DFT results

According to r2SCAN, an interstitial W solute atom in hydrogenated amorphous silicon carbonitride SiCN:H (21% H) (q = 0, ensemble mean over amorphous models, lowest-energy site in each) (remark: the glass is a bond-switching model; the guest binds to a flaw of the glass in some cells) has a QTAIM charge of W of 0.76 e and a M_tot of 1 Bohr magnetons.
According to r2SCAN on r2SCAN+rVV10 geometries, a surface W atom (bonded to 10 W, and to N of the adsorbate; level with the adsorbate-free surface's top heavy atom; one of 3 alike) beside the adsorbed product of the step NMe2* → NMe* + CH3* (earlier: NMe2 is adsorbed alone) on pristine W(110) (at a coverage of 0.88/nm²) (remark: the product may have lower forms) has an initial-state Bader charge of W (no core hole) of 0.27 e, a Bader charge on core-ionised W, counting the hole's positive charge of -0.30 e and a max–min spread in initial-state W 4f7/2 chemical shifts among like atoms of 0.16 eV.
According to r2SCAN, a complex of niobium incorporated on the tungsten sublattice and a selenium vacancy (NbW–VSe) in 2H-Se₂W (2H polytype, at the measured lattice, charge -1, atom: W with 5 Se at 2.50 to 2.54 Å and 1 Nb at 3.11 Å, 2.5 Å from the defect) has a ground-state partial charge on tungsten from Bader analysis of 0.84 e and a Δq_Bader(W) relative to the pristine bulk of -0.24 e.
According to r2SCAN on r2SCAN+rVV10 geometries, a W atom (in Cl4W; bonded to 4 Cl, and to O and 2 Ru of the surface) of reacted WCl6 (split into Cl4W (on O and Ru) and 2 × Cl (on Ru)) on Ru(0001), with a quarter layer of O in hcp hollows (2×2) (coverage 0.99 per nm²) (remark: other products may be lower) has an initial-state Bader charge of W (no core hole) of 1.97 e, a Bader charge on core-ionised W, counting the hole's positive charge of 1.54 e and a gain in QTAIM electron population of the adsorbate due to the core hole (exaggerates the charge transfer) of 1.26.
According to r2SCAN, tungsten diffusion by exchange with a vacancy in AlRh in Pm3̄m (replacing rhodium, with a rhodium-site vacancy as its partner) has a Bader atomic charge of tungsten in the transition-state configuration of -1.38 e, a magnetic moment of W at the transition state of 0 Bohr magnetons, a defect relaxation volume in the saddle-point configuration of 3.7 Å3 and a minimum W-Al distance at the transition state of 2.43 angstrom.